Calculated properties

Compound, Case, Theory, Remark, Result
gaseous Hf(SiMe3)(OMe)3, name: trimethoxo(trimethylsilyl)hafnium, ωB97X-D3(BJ), -, Hf-Si distance 2.719 Å; Hf-O distance (center to ligand) 1.924 Å; O-Hf-O angle 115 degrees; smallest O-Hf-Si angle 103 degrees; largest O-Hf-Si angle 104 degrees
w-ZnO containing uncompensated V_O at 2.08% of the O sites, "Zn48O47 periodic cell, no epitaxial constraint, relaxed lattice, free of domain walls", r2SCAN meta-GGA, not checked against measurements, elastic constant C11 202 GPa; elastic constant C12 121 GPa; elastic constant C13 106 GPa; elastic constant C33 214 GPa; elastic constant C44 38 GPa
N dangling bond (backed by three Ga) near the interface of SiO2 on the polar faces of Al0.25Ga0.75N, "SiO2/N-polar Al0.25Ga0.75N(000-1) interface 2, 1.1 Å away on the Al0.25Ga0.75N side, E_F = E_V(Al0.25Ga0.75N), relative to H2 molecules", HSE06 hybrid DFT, one site in one model; not checked against measurements, formation energy from the H-passivated site (charge 0) 2.70 eV; formation energy from the H-passivated site (charge -1) 4.63 eV
subsurface interstitial O under the Si-terminated C54-TiSi2(111) surface, "axes a < b < c, the most weakly bound atom of an adsorbed layer of 4.4 O atoms/nm² (3 per cell), with the others left on the surface, most stable site up to 2.15 Å deep", RPBE on rescaled rev-vdW-DF2 geometries, "the same calculation in rev-vdW-DF2 missed its lab check on pure metals; the clean surface is partly reconstructed; metastable, as a structure with a displaced host atom lies lower", energy relative to O on the surface 1.34 eV
elementary step CH2CH* + * → C2H2* + H* on Ru(0001), -, rev-vdW-DF2, not checked against measurements, reaction energy (each species adsorbed separately) -0.55 eV
two-atom system of uncharged N and W in free space, "lowest-energy state found, with respect to the isolated atoms", scalar-relativistic Hartree-Fock, "not checked against measurements; lacks spin-orbit coupling, which matters here", interaction energy (1.4 Å apart) 1.890 eV; interaction energy (1.5 Å apart) -0.062 eV
adsorbed CH3 on Mo(111), -, rev-vdW-DF2, this method missed its lab check, adsorption energy (negative if bound) -2.44 eV; formation energy (against CH4(g) and H2(g)) 0.02 eV
O-vacancy defect near the Hf0.5Zr0.5O2(100) (orthorhombic)/SiO2 (amorphous) interface, "0.3 Å into the orthorhombic Hf0.5Zr0.5O2 from interface 1, total charge 0, reaction: the O vacancy + H2 → 2 H on its cations", HSE06 hybrid DFT, one path at one site in one model; the bonds that change differ from those named; not checked against measurements, reverse barrier 1.72 eV